First-principles data

At the r2SCAN+rVV10 level, the reaction Ga-O + HCl → Ga-Cl + H-O of one molecule with one Ga-O bond in amorphous-phase Ga₂O₃ (state: product, site: one 1.84 Å bond selected for low TS energy, attacked Ga neighbours: 4 O, leaving O neighbours: 3 Ga, angles to the bond at O: 94°, 118°) (remark: a learned potential made the glass; other bonds change too; the molecule splits at another bond first; the attacked bond doesn't fully break) shows a distance between the attacked Ga and the leaving O of 1.95 Å, a distance of the molecule's chlorine atom from the attacked gallium atom of 2.37 Å, a d(Cl_molecule–H_transferred) of 2.45 Å and an O(leaving)–H(transferred) distance of 1.00 Å.